First-principles data

| formula | symmetry | theory | atomic volume [Å³ per atom] |
|---|---|---|---|
| CuCrTeO6 | Pc, monoclinic | r2SCAN+U | 10.4 |